Simulation summary

r2SCAN with HSE06 band edges run on cotunnite-type calcium hydride in Pnma, Fe_Ca, in the growth regime where the defect forms most readily (remark: further charges may be stable) finished: defect formation energy at the valence band maximum (q = +4) = -2.42 eV, defect formation energy at the valence band maximum (q = +3) = -1.14 eV, defect formation energy at the valence band maximum (q = +2) = -0.67 eV, defect formation energy at the valence band maximum (q = +1) = 1.14 eV, defect formation energy at the valence band maximum (q = 0) = 3.14 eV, defect formation energy at the valence band maximum (q = -1) = 6.02 eV
r2SCAN with HSE06 band edges run on Hf7ZrO16 in P1, Nb on Zr's site finished: no. of unpaired electrons for defect charge +1 = 0.00, no. of unpaired electrons for defect charge 0 = 1, no. of unpaired electrons for defect charge -1 = 2
r2SCAN+U run on vanadyl pyrophosphate in Pbcn, v_V (q = 0), V-rich chemical potentials finished: formation energy = 10.04 eV
r2SCAN+rVV10 run on (101̄2) indium(III) selenide surface in P3̄m1, Se-terminated, with In beneath finished: tensile surface stress τ averaged over in-plane directions = 0.3 N/m
r2SCAN+rVV10 with HSE06 band edges run on MgIn₂SnAs₄ (magnesium indium tin arsenide) in I4̄2m, Li_Mg, in the growth regime where the defect forms most readily finished: defect formation energy E^f for a mid-gap Fermi level = 0.61 eV
DFT (r2SCAN) run on (0001) rhombohedral barium bismuthate surface, terminated by a half-occupied layer of Bi, with BaO₃ beneath, from the bulk band edges finished: ionisation energy = 3.49 eV
r2SCAN+rVV10 with HSE06 band edges run on rock-salt barium sulfide, Eu_Ba (remark: further charges may be stable) finished: PL band width W(300 K) for electron capture by the +1 state = 0.37 eV
hybrid DFT (HSE06) run on (001) α-strontium aluminate surface, SrO-terminated, with SrO beneath, from the bulk band edges finished: electron affinity = 0.58 eV